{"formula": "MgSn3", "sg": "Pm-3m", "xc": "r2SCAN meta-GGA", "single-crystal elastic constant C11 [GPa]": 61.9, "single-crystal elastic constant C12 [GPa]": 45.6, "single-crystal elastic constant C44 [GPa]": 15.8}
{"formula": "SrNiGe", "sg": "Pnma", "xc": "r2SCAN meta-GGA", "real relative permittivity (n² − k²) at 633 nm": -1.4, "imaginary part of the dielectric constant at a wavelength of 633 nm": 11}